{"compound": "Bi1 O6 Te1 Y1", "space_group": "#19", "system": "temperature: 300", "method": "Boltzmann equation in r2SCAN", "average lattice thermal conductivity at 300 K (r2SCAN) [W/(m·K)]": 1.7, "300 K lattice thermal conductivity (LTC) in the lowest-κ direction from r2SCAN Boltzmann transport calculations [W/(m·K)]": 1.28, "r2SCAN Boltzmann-transport lattice thermal conductivity anisotropy (highest/lowest direction) at 300 K": 1.59, "r2SCAN average phonon linewidth-to-frequency ratio at 300 K [%]": 2.6, "wave-like tunneling fraction of the lattice thermal conductivity at 300 K from the Boltzmann transport equation with r2SCAN [%]": 21.54}
{"compound": "LaB3O6 (lanthanum metaborate)", "space_group": "#14", "system": "temperature: 300", "method": "Boltzmann equation in r2SCAN", "average lattice thermal conductivity at 300 K (r2SCAN) [W/(m·K)]": 5.9, "300 K lattice thermal conductivity (LTC) in the lowest-κ direction from r2SCAN Boltzmann transport calculations [W/(m·K)]": 5.71, "r2SCAN Boltzmann-transport lattice thermal conductivity anisotropy (highest/lowest direction) at 300 K": 1.06, "r2SCAN BTE mode-averaged phonon linewidth normalized by frequency at 300 K [%]": 1.25, "wave-like tunneling fraction of the lattice thermal conductivity at 300 K from the Boltzmann transport equation with r2SCAN [%]": 10.25}
{"compound": "Al4 Cd1 P4 S1", "space_group": "#160", "system": "temperature: 300", "method": "Boltzmann equation in r2SCAN", "average lattice thermal conductivity at 300 K (r2SCAN) [W/(m·K)]": 21.5, "300 K lattice thermal conductivity (LTC) in the lowest-κ direction from r2SCAN Boltzmann transport calculations [W/(m·K)]": 7.03, "r2SCAN Boltzmann-transport lattice thermal conductivity anisotropy (highest/lowest direction) at 300 K": 4.09, "r2SCAN BTE mode-averaged phonon linewidth normalized by frequency at 300 K [%]": 0.57, "wave-like tunneling fraction of the lattice thermal conductivity at 300 K from the Boltzmann transport equation with r2SCAN [%]": 0.61}
{"compound": "Be4 S1 Te4 Zn1", "space_group": "#160", "system": "temperature: 300", "method": "Boltzmann equation in r2SCAN", "average lattice thermal conductivity at 300 K (r2SCAN) [W/(m·K)]": 28.8, "300 K lattice thermal conductivity (LTC) in the lowest-κ direction from r2SCAN Boltzmann transport calculations [W/(m·K)]": 20.05, "r2SCAN Boltzmann-transport lattice thermal conductivity anisotropy (highest/lowest direction) at 300 K": 1.65, "r2SCAN BTE mode-averaged phonon linewidth normalized by frequency at 300 K [%]": 0.50, "wave-like tunneling fraction of the lattice thermal conductivity at 300 K from the Boltzmann transport equation with r2SCAN [%]": 0.00}
{"compound": "Be1 Se2 Zn1", "space_group": "#122", "system": "temperature: 300", "method": "Boltzmann equation in r2SCAN", "average lattice thermal conductivity at 300 K (r2SCAN) [W/(m·K)]": 17.9, "300 K lattice thermal conductivity (LTC) in the lowest-κ direction from r2SCAN Boltzmann transport calculations [W/(m·K)]": 17.78, "r2SCAN Boltzmann-transport lattice thermal conductivity anisotropy (highest/lowest direction) at 300 K": 1.02, "r2SCAN BTE mode-averaged phonon linewidth normalized by frequency at 300 K [%]": 0.60, "wave-like tunneling fraction of the lattice thermal conductivity at 300 K from the Boltzmann transport equation with r2SCAN [%]": 1.00}
{"compound": "BeSiAs2", "space_group": "P-42c", "system": "temperature: 300", "method": "Boltzmann equation in r2SCAN", "average lattice thermal conductivity at 300 K (r2SCAN) [W/(m·K)]": 108.9, "300 K lattice thermal conductivity (LTC) in the lowest-κ direction from r2SCAN Boltzmann transport calculations [W/(m·K)]": 108.12, "r2SCAN Boltzmann-transport lattice thermal conductivity anisotropy (highest/lowest direction) at 300 K": 1.02, "r2SCAN BTE mode-averaged phonon linewidth normalized by frequency at 300 K [%]": 0.24}
{"compound": "K1 Mo2 Se6 V1", "space_group": "#189", "system": "temperature: 300", "method": "Boltzmann equation in r2SCAN", "average lattice thermal conductivity at 300 K (r2SCAN) [W/(m·K)]": 6.2, "300 K lattice thermal conductivity (LTC) in the lowest-κ direction from r2SCAN Boltzmann transport calculations [W/(m·K)]": 0.58, "r2SCAN Boltzmann-transport lattice thermal conductivity anisotropy (highest/lowest direction) at 300 K": 15.33, "r2SCAN BTE mode-averaged phonon linewidth normalized by frequency at 300 K [%]": 1.00, "wave-like tunneling fraction of the lattice thermal conductivity at 300 K from the Boltzmann transport equation with r2SCAN [%]": 1.97}
{"compound": "Be2 Ge1 O4", "space_group": "#62", "system": "temperature: 300", "method": "Boltzmann equation in r2SCAN", "average lattice thermal conductivity at 300 K (r2SCAN) [W/(m·K)]": 44.6, "300 K lattice thermal conductivity (LTC) in the lowest-κ direction from r2SCAN Boltzmann transport calculations [W/(m·K)]": 35.85, "r2SCAN Boltzmann-transport lattice thermal conductivity anisotropy (highest/lowest direction) at 300 K": 1.50, "r2SCAN BTE mode-averaged phonon linewidth normalized by frequency at 300 K [%]": 0.47, "wave-like tunneling fraction of the lattice thermal conductivity at 300 K from the Boltzmann transport equation with r2SCAN [%]": 0.72}